DFT results

| crystal | method | remark | result |
|---|---|---|---|
| In0.125Al0.3125Ga0.5625As/ZnSe heterojunction (substrate: Ge(110)) | HSE06 + SOC | - | hole barrier from the first layer into the second 0.893 eV; computed first layer's gap 1.58 eV; computed second layer's gap 2.32 eV |
| β-(Al0.25Ga0.75)2O3/β-(Al0.75Ga0.25)2O3 heterojunction (substrate: β-(Al0.75Ga0.25)2O3(001)) | a dielectric-dependent hybrid + SOC | this method failed a lab check: barrier for holes | hole barrier from the first layer into the second 0.252 eV |
| AlGaN (62.5% Al)/AlN heterojunction (substrate: AlN(10−10)) | HSE06 + SOC | this method failed a lab check: barrier for holes | hole barrier from the first layer into the second 0.378 eV |
| CdSeTe (68.75% Te)/In0.75Al0.25As0.375Sb0.625 heterojunction (substrate: CdSe0.6875Te0.3125(110)) | HSE06 + SOC | - | hole barrier from the first layer into the second -0.538 eV; computed first layer's gap 1.10 eV; computed second layer's gap 0.462 eV |
| Sr0.5Pb0.5TiO3/SrTiO3 on SrTiO3(001) | a dielectric-dependent hybrid + SOC | - | hole barrier from the first layer into the second 0.843 eV; computed first layer's gap 2.54 eV; computed second layer's gap 3.45 eV |
| β-Al0.75In0.25GaO3/β-(Al0.75In0.25)2O3 heterojunction (substrate: β-Al0.75In0.25GaO3(010)) | a dielectric-dependent hybrid + SOC | this method failed a lab check: barrier for holes | hole barrier from the first layer into the second 0.278 eV |
| GaN/In0.25Ga0.75N on GaN(0001) | HSE06 + SOC | this method failed a lab check: barrier for holes | hole barrier from the first layer into the second -0.267 eV |
| MgZnO (12.5% Mg)/CdZnO (25% Cd) heterojunction (substrate: Mg0.1875Zn0.8125O(10−10)) | HSE06 + SOC | this method failed a lab check: barrier for holes | hole barrier from the first layer into the second -0.164 eV |
| GaAs0.6875P0.3125/Zn0.4375Cd0.5625S on Ge(110) | HSE06 + SOC | - | hole barrier from the first layer into the second 1.41 eV; computed first layer's gap 1.51 eV; computed second layer's gap 2.50 eV |
| La0.5Bi0.5Al0.75Sc0.25O3/NaSbO3 heterojunction (substrate: PbTiO3(001)) | a dielectric-dependent hybrid + SOC | - | hole barrier from the first layer into the second 0.927 eV; computed first layer's gap 4.29 eV; computed second layer's gap 3.07 eV |
| AlGaN (87.5% Al)/AlN heterojunction (substrate: AlN(0001)) | HSE06 + SOC | this method failed a lab check: barrier for holes | hole barrier from the first layer into the second 0.0379 eV |
| In0.375Ga0.625N/In0.125Ga0.875N on In0.375Ga0.625N(0001) | HSE06 + SOC | this method failed a lab check: barrier for holes | hole barrier from the first layer into the second 0.103 eV |
| PbTiO3/SrHf0.5Ti0.5O3 on SrTiO3(001) | a dielectric-dependent hybrid + SOC | - | hole barrier from the first layer into the second 1.44 eV; computed first layer's gap 2.41 eV; computed second layer's gap 4.81 eV |
| Ge/ZnSSe (75% Se) heterojunction (substrate: GaAs(110)) | HSE06 + SOC | - | hole barrier from the first layer into the second 1.63 eV; computed first layer's gap 0.711 eV; computed second layer's gap 2.37 eV |
| AlGaN (25% Al)/AlGaN (81.25% Al) heterojunction (substrate: Al0.625Ga0.375N(10−10)) | HSE06 + SOC | this method failed a lab check: barrier for holes | hole barrier from the first layer into the second 0.511 eV |
| Al0.1875Ga0.8125N/GaN on AlN(0001) | HSE06 + SOC | this method failed a lab check: barrier for holes | hole barrier from the first layer into the second -0.154 eV |
| GaAsSb (87.5% Sb)/Al0.3125Ga0.6875As0.25Sb0.75 heterojunction (substrate: AlAs0.25Sb0.75(001)) | HSE06 + SOC | - | hole barrier from the first layer into the second 0.186 eV; computed first layer's gap 0.581 eV |
| GaAsP (50% P)/Zn0.75Mg0.25S0.625Se0.375 heterojunction (substrate: GaAs0.5P0.5(110)) | HSE06 + SOC | - | hole barrier from the first layer into the second 1.29 eV; computed first layer's gap 2.01 eV; computed second layer's gap 3.05 eV |
| PbTiO3/CaZrO3 heterojunction (substrate: PbTiO3(001)) | a dielectric-dependent hybrid + SOC | - | hole barrier from the first layer into the second 1.44 eV; computed first layer's gap 2.47 eV; computed second layer's gap 6.22 eV |
| Ge/GaPSb (68.75% Sb) heterojunction (substrate: In0.25Ga0.75As(110)) | HSE06 + SOC | - | hole barrier from the first layer into the second 0.0501 eV; computed first layer's gap 0.340 eV |
| β-Al0.25In0.25Ga1.5O3/β-AlGaO3 heterojunction (substrate: β-Al0.5Ga1.5O3(001)) | a dielectric-dependent hybrid + SOC | this method failed a lab check: barrier for holes | hole barrier from the first layer into the second 0.120 eV |
| AgNbO3/CaSn0.5Ge0.5O3 heterojunction (substrate: CaSn0.5Ge0.5O3(001)) | a dielectric-dependent hybrid + SOC | - | hole barrier from the first layer into the second 1.63 eV; computed first layer's gap 1.99 eV; computed second layer's gap 4.91 eV |
| β-(Al0.25Ga0.75)2O3/β-AlIn0.25Ga0.75O3 heterojunction (substrate: β-Ga2O3(001)) | a dielectric-dependent hybrid + SOC | this method failed a lab check: barrier for holes | hole barrier from the first layer into the second 0.150 eV |
| InAlP (43.75% In)/ZnSe heterojunction (substrate: Ge(110)) | HSE06 + SOC | - | hole barrier from the first layer into the second 0.207 eV; computed first layer's gap 2.20 eV; computed second layer's gap 2.32 eV |
| AlGaN (81.25% Al)/GaN heterojunction (substrate: Al0.5Ga0.5N(0001)) | HSE06 + SOC | this method failed a lab check: barrier for holes | hole barrier from the first layer into the second -0.594 eV |
| Ge/Zn0.25Mg0.75S0.75Se0.25 heterojunction (substrate: GaAs(110)) | HSE06 + SOC | - | hole barrier from the first layer into the second 2.68 eV; computed first layer's gap 0.711 eV; computed second layer's gap 3.69 eV |
| β-AlGaO3/β-(Al0.75Ga0.25)2O3 heterojunction (substrate: β-(Al0.75Ga0.25)2O3(001)) | a dielectric-dependent hybrid + SOC | this method failed a lab check: barrier for holes | hole barrier from the first layer into the second 0.165 eV |
| YInO3/KTa0.5Nb0.5O3 heterojunction (substrate: YInO3(001)) | a dielectric-dependent hybrid + SOC | - | hole barrier from the first layer into the second 0.0243 eV; computed first layer's gap 4.80 eV; computed second layer's gap 3.25 eV |
| PbTi0.25Ge0.75O3/NaSbO3 heterojunction (substrate: NaNbO3(001)) | a dielectric-dependent hybrid + SOC | - | hole barrier from the first layer into the second 1.77 eV; computed first layer's gap 2.70 eV; computed second layer's gap 3.48 eV |
| MgSe/AlAs heterojunction (substrate: In0.3125Ga0.6875As(110)) | HSE06 + SOC | - | hole barrier from the first layer into the second -1.55 eV; computed first layer's gap 3.50 eV; computed second layer's gap 1.90 eV |
| InAs/Al0.5Ga0.5As0.4375Sb0.5625 heterojunction (substrate: InP(001)) | HSE06 + SOC | - | hole barrier from the first layer into the second -0.105 eV; computed first layer's gap 0.319 eV |
| β-(In0.25Ga0.75)2O3/β-(Al0.125Ga0.875)2O3 heterojunction (substrate: β-In0.25Ga1.75O3(010)) | a dielectric-dependent hybrid + SOC | this method failed a lab check: barrier for holes | hole barrier from the first layer into the second -0.0315 eV |